Calculated properties

Task: estimate the r²SCAN result for Au2 Ba8 Pd1 (No. 12).
Answer: barium 5p occupation number per atom 6.0, Ba 5p-band center vs. E$_F$ (occupied states) -14.52 eV, palladium 4d occupation number per atom 9.7, Pd 4d-band center vs. E$_F$ (occupied states) -2.66 eV, gold 5d occupation number per atom 9.8 and Au 5d-band center vs. E$_F$ (occupied states) -4.54 eV

Q: What does r²SCAN+rVV10 give for As2 Cs3 Tl1 (No. 72)?
A: The cesium 5p occupation number per atom is 5.9, the barycentre of the filled part of the Cs 5p band referenced to the valence band edge E$_v$ is -9.55 eV, the thallium 6s occupation number per atom is 1.3, the barycentre of the filled part of the Tl 6s band referenced to the valence band edge E$_v$ is -5.89 eV, the thallium 6p occupation number per atom is 1.8 and the arsenic 4s occupation number per atom is 1.7.